Calculated properties

formula & space group & case & method & result \\
\hline
Ti3MoSi8 & C2 & Hf substituting for Ti (site 2 of 2), 1 in 15 & r2SCAN meta-GGA & density of states within about 0.4 eV of the Fermi level 0.367 states/eV per atom \\
Hf$_4$Zr$_3$Sn & Pmm2, orthorhombic & neutral v$_\text{Zr}$ (site 1 of 3), 32-atom supercell, referenced to the pure elements & MACE-MPA-0 (machine-learned potential) & defect formation energy 2.66 eV \\